Computed values

Calculations on Zr₂Mo₂S₇Br (Cm) (two widely spaced dopants) with MACE-MPA-0 (machine-learned potential) (remark: doubtful: it includes the strain energy of another functional's geometry) yield a pair interaction energy E_int (negative values indicate attraction) of 1.077 eV. With PBEsol, we obtain for MnFe₃Co₂Ni₁₀ (Pmm2) (two widely spaced dopants) (remark: doubtful: the cells may differ in a second way, such as a distortion that only some of them made, so their differences needn't come from the stated change) a pair interaction energy E_int (negative values indicate attraction) of -0.159 eV. With PET-OMat-S (machine-learned potential), we obtain for NiPt₇ (P4/mmm) (two widely spaced dopants) a pair interaction energy E_int (negative values indicate attraction) of -0.072 eV. Calculations on Zn9Te8Cl (Cm) (middle pair) with PBE (remark: doubtful: it includes the strain energy of another functional's geometry) yield a pair interaction energy E_int (negative values indicate attraction) of 0.260 eV. Calculations on GaSn₇Ge₈ (Cm) (near pair) with GFN1-xTB (tight binding) yield a pair interaction energy E_int (negative values indicate attraction) of 0.340 eV. With MS2, we obtain for Pd₅AuAl₉ (P31m) (pair arrangement: intermediate) (remark: doubtful: it includes the strain energy of another functional's geometry) a pair interaction energy E_int (negative values indicate attraction) of 0.071 eV. With PBE+D3(BJ), we obtain for Ga5AlSiAs5 (R3) (far pair) (remark: doubtful: it includes the strain energy of another functional's geometry) a pair interaction energy E_int (negative values indicate attraction) of 0.033 eV. With PBE, we obtain for Ga15Ge2As10Sb3 (P1) (far pair) (remark: doubtful: it includes the strain energy of another functional's geometry) a pair interaction energy E_int (negative values indicate attraction) of -0.001 eV. Calculations on MgCdZn4O5Cl (P1) (close pair) with rVV10 (remark: doubtful: it includes the strain energy of another functional's geometry) yield a pair interaction energy E_int (negative values indicate attraction) of 0.544 eV. Calculations on Ti2Sn2AsSe7 (Cm) (close pair) with r²SCAN+rVV10 (remark: doubtful: it includes the strain energy of another functional's geometry) yield a pair interaction energy E_int (negative values indicate attraction) of -0.545 eV. With PBE, we obtain for Na₄Cu₂Ti₂S₇Cl (Pmm2) (pair arrangement: intermediate) (remark: doubtful: it includes the strain energy of another functional's geometry) a pair interaction energy E_int (negative values indicate attraction) of 0.045 eV. With PBE, we obtain for Cd₉TeSe₈ (Cm) (pair arrangement: intermediate) a pair interaction energy E_int (negative values indicate attraction) of -0.032 eV. With PBEsol, we obtain for HfNb8N9 (C2) (middle pair) a pair interaction energy E_int (negative values indicate attraction) of 0.059 eV. With PBE, we obtain for Sr₈H₈Br₇Cl (C2/m) (near pair) a pair interaction energy E_int (negative values indicate attraction) of 0.001 eV.